ordinary bond between two Ge atoms near the GeO2/Ge(001) boundary in model 2, 0.0 Å into the Ge from interface 1, total charge 0, reaction: Ge-Ge + HF → Ge-F + H-Ge / r2SCAN+rVV10 (remark: one path at one site in one model; may include a change elsewhere in the stack; the products have a lower arrangement; not checked against measurements) / E_FS − E(site⁰) − E(HF, gas): 0.18 eV
a regular Hf-O bond near the interface of amorphous HfO2 on monolayer MoS2, 2.1 Å into the amorphous HfO2 from interface 1, total charge 0, reaction: Hf-O + HF → Hf-F + H-O / r2SCAN+rVV10 (remark: one path at one site in one model; not checked against measurements) / E_FS − E(site⁰) − E(HF, gas): -1.19 eV
O vacancy in the vicinity of the a-SiO2/a-La2O3 interface, 1.2 Å into the amorphous SiO2 from interface 1, total charge 0, reaction: Si-Si + HF → Si-F + H-Si / HSE06 hybrid DFT (remark: one path at one site in one model; may include a change elsewhere in the stack; the products have a lower arrangement; not checked against measurements) / E_FS − E(site⁰) − E(HF, gas): -1.52 eV